Calculated properties

When Sc9Sn3C2 [P-3m1, No. 164] is calculated with r²SCAN, the log moment slope with log volume is 0.97 and the hydrostatic bulk modulus is 89.1 GPa.

When Ba4Ag3Te [Pm] is calculated with r²SCAN, the log moment slope with log volume is 2.81 and the hydrostatic bulk modulus is 23.5 GPa.